compound, symmetry, method, remark, ΔHf [eV per atom]
PbSb2O6-type calcium metaantimonate, -, WC, doubtful: it includes the strain energy of another functional's geometry, -1.96
MoCu, P4/nmm, LDA, -, 0.26